{"formula": "(100)-oriented Ni₅Co surface", "sg": "#123", "case": "terminated by a half-occupied layer of CoNi₂ over 3 Ni", "xc": "r2SCAN", "surface formation energy [J/m2]": 2.6}
{"formula": "ErMgPd", "sg": "P-62m", "case": "(0001) surface, ending in Mg3Pd2 over Er3Pd", "xc": "r2SCAN", "E_vac − E_F [eV]": 3.5}
{"formula": "(111)-oriented SnPb₃Te₄ surface", "sg": "#123", "case": "terminated by PbTe over PbTe and SnTe, from the bulk band edges", "xc": "r²SCAN+rVV10", "electron affinity χ [eV]": 3.7}
{"formula": "YRbS₂", "sg": "#166", "case": "zirconium-on-yttrium substitution", "xc": "DD-RSH-CAM", "remark": "further charges may be stable", "(+1/0) defect level above the top of the valence band [eV]": 3.22, "(+1/0) defect level below the bottom of the conduction band [eV]": 0.85, "(0/-1) defect level above the top of the valence band [eV]": 4.03, "(0/-1) defect level below the bottom of the conduction band [eV]": 0.04}
{"formula": "Ta2NbSe6", "sg": "C2/m", "xc": "r²SCAN+rVV10", "energy cost of exfoliation per unit area (ΔE_exf) [meV Å⁻²]": 22.7, "E_exfol/atom [meV atom⁻¹]": 80, "exfoliation energy relative to a lower-energy bulk stacking [meV Å⁻²]": 25.0, "single-layer electronic density of states at the Fermi energy [per eV per atom]": 0.44, "work function W of the 2D sheet [eV]": 5.16}
{"formula": "Ti2Rh6B", "sg": "Fm-3m", "case": "(100) surface, ending in Ti2Rh2 over Rh4B and, on the other side, ending in Rh4B over Ti2Rh2", "xc": "r2SCAN", "γ_avg [J/m2]": 2.56, "mean surface stress (f_xx + f_yy)/2 (tension positive) [N/m]": 2.2}
{"formula": "Pt₃Ta₂S₈", "sg": "#55", "xc": "r2SCAN", "minimum Pt–S interatomic distance [Å]": 2.33, "minimum Ta–S interatomic distance [Å]": 2.45}
{"formula": "Dy₂OS₂", "sg": "#62", "case": "magnesium-on-dysprosium substitution, on the 4c site with fractional coordinates (0.16, 0.25, 0.76)", "xc": "r²SCAN with HSE06 band edges", "remark": "further charges may be stable; 4f levels left out", "(0/-1) defect level above the top of the valence band [eV]": 0.48, "(0/-1) defect level below the bottom of the conduction band [eV]": 2.65}